| crystal | symmetry | system | theory | theoretical bandgap energy [eV] |
|---|---|---|---|---|
| MgCd$_2$SeTe$_2$ | Cm | pressure: 2 GPa | GW (G0W0@r2SCAN) | 2.3 |